HSE06+D3(BJ) run on indium gallium sulfide InGa₂S₃ in C2/m finished: calculated minimum direct band gap = 2.131 eV